PBEsol run on BaAlGeF (space group P4/nmm), r2SCAN structure finished: ρ₀λ product along a (constant mean free path approximation) = 46.4 ×10⁻¹⁶ Ω m², resistivity–mean free path product for transport along c, constant-λ approximation = 12300 ×10⁻¹⁶ Ω m², ρλ (constant λ, from direction-averaged σ) = 69.4 ×10⁻¹⁶ Ω m²
rev-vdW-DF2 run on MoO2(NH2)Cl2* → MoO2(NH)Cl2* + H* on the Mo/N-terminated β-Mo2N(001) surface (remark: this method puts whole depositions too far uphill) finished: reaction energy for separately adsorbed reactants and products = 0.48 eV
r²SCAN+rVV10 run on wz-AlN:Mg,Zr with 8.33% Mg and 8.33% Zr as percentages of all cation sites, zero stress, one Al40Mg4Zr4N48 special quasirandom structure (SQS), single-domain (remark: this method missed its lab check) finished: d33 = 9.0 pm/V, d31 = -3.5 pm/V, d15 = -3.0 pm/V, effective d33,f of a film clamped by its substrate, along c = 6.31 pm/V
r²SCAN+rVV10 run on 8-cation-layer rutile (P42/mnm) TiO2(100) slab in vacuum, pristine surface (remark: not checked against measurements) finished: avg. cation Bader charge, cation layer no. 1 from surface, avg. of both faces = 2.28 e, avg. cation Bader charge, cation layer no. 2 from surface, avg. of both faces = 2.35 e, avg. cation Bader charge, cation layer no. 3 from surface, avg. of both faces = 2.36 e, avg. cation Bader charge, cation layer no. 4 from surface, avg. of both faces = 2.36 e